{"compound": "FeF3", "space_group": "Cmcm, No. 63", "expt.": "FeF3 (D0_12, R-3c): formation enthalpy -1041.8 kJ/mol (298 K)", "method": "r2SCAN meta-GGA", "formation energy [eV per atom]": -2.5}
{"compound": "NiFe2TaO6", "space_group": "P1, No. 1", "method": "r2SCAN meta-GGA", "formation energy [eV per atom]": -2.0}
{"compound": "Rh2Sb", "space_group": "Fm-3m", "method": "r2SCAN+rVV10", "formation energy [eV per atom]": -0.3}
{"compound": "ZrHg2GeTe", "space_group": "P4/nmm, No. 129", "method": "r2SCAN meta-GGA", "formation energy [eV per atom]": -0.5}
{"compound": "Ca2AsF", "space_group": "Pmmn, No. 59", "method": "r2SCAN meta-GGA", "formation energy [eV per atom]": -2.4}
{"compound": "Hf3Zr2PtSb3", "space_group": "P6_3/mcm, No. 193", "method": "r2SCAN+rVV10", "formation energy [eV per atom]": -0.8}
{"compound": "Rh2FeAl", "space_group": "Fm-3m, No. 225", "method": "r2SCAN meta-GGA", "formation energy [eV per atom]": -0.7}
{"compound": "Tl4HgTe3", "space_group": "Ibam, No. 72", "method": "r2SCAN+rVV10", "formation energy [eV per atom]": -0.3}
{"compound": "Na4WO5", "space_group": "P4/n, No. 85", "method": "GGA-PBE", "formation energy [eV per atom]": -2.0}
{"compound": "Tl3InTe4", "space_group": "I-42m, No. 121", "method": "r2SCAN meta-GGA", "formation energy [eV per atom]": -0.4}
{"compound": "MgTa3O5", "space_group": "P-1", "method": "r2SCAN meta-GGA", "formation energy [eV per atom]": -2.6}
{"compound": "PbEuCl4", "space_group": "P4/mmm", "method": "r2SCAN meta-GGA", "formation energy [eV per atom]": -2.1}
{"compound": "Hf3ZrTiZn4", "space_group": "I4mm, No. 107", "system": "without spin polarization", "method": "r2SCAN meta-GGA", "formation energy [eV per atom]": -0.2}
{"compound": "GdPa2Sb3", "space_group": "P6_3/mmc, No. 194", "method": "GGA-PBE", "formation energy [eV per atom]": -0.6}
{"compound": "Sr3Ir4Sn4", "space_group": "I-43m, No. 217", "method": "GGA-PBE", "formation energy [eV per atom]": -0.5}
{"compound": "LuCuGeSe4", "space_group": "Imma, No. 74", "method": "r2SCAN+rVV10", "formation energy [eV per atom]": -0.8}
{"compound": "Ba2Cu2ZnSe4", "space_group": "Fddd", "method": "r2SCAN+rVV10", "formation energy [eV per atom]": -1.0}
{"compound": "Hf2CoAs", "space_group": "P2_1/m, No. 11", "method": "r2SCAN meta-GGA", "formation energy [eV per atom]": -0.8}
{"compound": "Rh11Pt7B2", "space_group": "Pm, No. 6", "method": "r2SCAN meta-GGA", "formation energy [eV per atom]": -0.1}
{"compound": "NaOCN", "space_group": "P212121", "method": "GGA-PBE", "formation energy [eV per atom]": -0.9}
{"compound": "CsMnF4", "space_group": "P1, No. 1", "method": "r2SCAN+U", "formation energy [eV per atom]": -3.0}
{"compound": "YAgSn", "space_group": "P63mc", "method": "GGA-PBE", "formation energy [eV per atom]": -0.6}
{"compound": "MgZrI4", "space_group": "P3m1, No. 156", "method": "r2SCAN+rVV10", "formation energy [eV per atom]": -1.1}
{"compound": "CdI2", "space_group": "P4_2/nmc, No. 137", "expt.": "CdI2 (phase not stated): formation enthalpy -48.83 kcal/mol (from solid iodine)", "method": "GGA-PBE", "formation energy [eV per atom]": -0.6}
{"compound": "Rb5FeO4", "space_group": "Pmn21", "method": "r2SCAN meta-GGA", "formation energy [eV per atom]": -1.4}
{"compound": "Lu4CO2Se2", "space_group": "R-3m, No. 166", "method": "rev-vdW-DF2", "formation energy [eV per atom]": -2.3}
{"compound": "WOF4", "space_group": "P-1, No. 2", "expt.": "WOF4 (C2/m): formation enthalpy -1394.4 kJ/mol (298.15 K)", "method": "r2SCAN+D4", "formation energy [eV per atom]": -2.8}
{"compound": "Na2PbCdO4", "space_group": "C2/m, No. 12", "method": "r2SCAN meta-GGA", "formation energy [eV per atom]": -1.4}
{"compound": "NaMnF3", "space_group": "Pm-3m, No. 221", "method": "r2SCAN+U", "formation energy [eV per atom]": -2.9}
{"compound": "MnFe2P2", "space_group": "I4/mmm, No. 139", "method": "r2SCAN meta-GGA", "formation energy [eV per atom]": -0.3}
{"compound": "Na3GdF6", "space_group": "P2_1/c, No. 14", "method": "r2SCAN+rVV10", "formation energy [eV per atom]": -3.5}
{"compound": "YCl3", "space_group": "P63/m", "expt.": "YCl3 (C2/m): formation enthalpy -2.545 eV/atom (298 K, solution calorimetry)", "method": "r2SCAN+D4", "formation energy [eV per atom]": -2.7}